Formula; Space group; Functional; Remark; Result
CaBiAsO6; No. 149; TASK; -; direction-averaged hole mass mh (harmonic mean) 3.984 m₀
Li2SrOsO6; Fm-3m; r2SCAN meta-GGA; doubtful; direction-averaged hole mass mh (harmonic mean) 2.855 m₀
Sn3ZnO4; No. 38; r2SCAN+D3(BJ); -; direction-averaged hole mass mh (harmonic mean) 0.710 m₀
AgInSiSe4; No. 82; r2SCAN+SOC; doubtful; direction-averaged hole mass mh (harmonic mean) 1.064 m₀
As4Se4IBr3; No. 8; rVV10; -; "direction-averaged hole mass mh (harmonic mean) 1.156 m₀; Voigt–Reuss–Hill shear modulus 11.02 GPa; aggregate Young's modulus Y (VRH) 28.73 GPa; largest normal-mode wavenumber at the simulation cell's Brillouin-zone center 233.3 1/cm; mixing energy relative to AsSeBr and AsSeI in the P21/m structure 1.572 meV/atom; isotropic Poisson ratio (VRH) 0.303"
TiRhAs; No. 216; r2SCAN meta-GGA; -; "direction-averaged hole mass mh (harmonic mean) 0.543 m₀; Voigt–Reuss–Hill shear modulus 60.54 GPa; aggregate Young's modulus Y (VRH) 162.4 GPa; elastic stiffness constant C11 227.8 GPa; elastic stiffness constant C12 141.4 GPa"
Rb4Pd2AsP3; Pm; GGA-PBEsol; doubtful; direction-averaged hole mass mh (harmonic mean) 0.547 m₀
Sr2Sc2O5; No. 12; GGA-PBEsol; -; "direction-averaged hole mass mh (harmonic mean) 1.505 m₀; Voigt–Reuss–Hill shear modulus 58.58 GPa; aggregate Young's modulus Y (VRH) 152.9 GPa; isotropic Poisson ratio (VRH) 0.305; longitudinal sound speed in the polycrystalline material 6.713 km s⁻¹"
AlCdInO4; R3m; r2SCAN meta-GGA; -; direction-averaged hole mass mh (harmonic mean) 2.714 m₀
Li2Sn2BrCl5; No. 1; GGA-PBEsol; doubtful; direction-averaged hole mass mh (harmonic mean) 2.619 m₀
CsRbS; No. 216; MS1; doubtful; direction-averaged hole mass mh (harmonic mean) 2.679 m₀
Rb2Li2ZnCdSe4; No. 21; r2SCAN meta-GGA; -; direction-averaged hole mass mh (harmonic mean) 0.803 m₀
In3Ga2AlP6; Pmm2; GGA-PBEsol; -; "direction-averaged hole mass mh (harmonic mean) 0.198 m₀; Voigt–Reuss–Hill shear modulus 39.48 GPa; aggregate Young's modulus Y (VRH) 100.8 GPa; isotropic Poisson ratio (VRH) 0.277; empirical Vickers hardness estimate 5.961 GPa"
Zr3Pd4Bi2As2; No. 121; DFT-LDA; -; "direction-averaged hole mass mh (harmonic mean) 1.079 m₀; mixing energy relative to Zr3Pd4As4 and Zr3Pd4Bi4 in the I-42m structure 41.74 meV/atom"
Zn3AsBrCl2; No. 6; r2SCAN meta-GGA; -; "direction-averaged hole mass mh (harmonic mean) 0.338 m₀; largest normal-mode wavenumber at the simulation cell's Brillouin-zone center 302.4 1/cm; mixing energy relative to Zn3AsCl3 and Zn3AsBr3 in the Pm structure 3.953 meV/atom"
Lu2C3N6; No. 12; DFT-LDA; doubtful; direction-averaged hole mass mh (harmonic mean) 1.269 m₀
Li2SiSeS2; No. 9; r2SCAN meta-GGA; doubtful; direction-averaged hole mass mh (harmonic mean) 1.482 m₀
Sr2Ti2SnO8; C2/m; r2SCAN meta-GGA; doubtful; direction-averaged hole mass mh (harmonic mean) 1.842 m₀
AgBGeO4; No. 82; r2SCAN meta-GGA; doubtful; direction-averaged hole mass mh (harmonic mean) 3.279 m₀
GaAl4As5; No. 82; GGA-PBEsol; -; "direction-averaged hole mass mh (harmonic mean) 0.205 m₀; Voigt–Reuss–Hill shear modulus 40.14 GPa; aggregate Young's modulus Y (VRH) 101.5 GPa; isotropic Poisson ratio (VRH) 0.264; empirical Vickers hardness estimate 6.061 GPa"
Mg3ZnSe4; P-43m; HLE16; -; direction-averaged hole mass mh (harmonic mean) 0.688 m₀
LaBiO2S; No. 156; GGA-PBEsol; doubtful; direction-averaged hole mass mh (harmonic mean) 1.043 m₀
CaMg5As4; No. 164; GGA-PBEsol; -; "direction-averaged hole mass mh (harmonic mean) 0.201 m₀; Voigt–Reuss–Hill shear modulus 30.88 GPa; aggregate Young's modulus Y (VRH) 78.06 GPa; elastic stiffness constant C11 102.5 GPa; elastic stiffness constant C12 44.12 GPa"
Ba2PbS3; No. 164; WC; doubtful; direction-averaged hole mass mh (harmonic mean) 0.472 m₀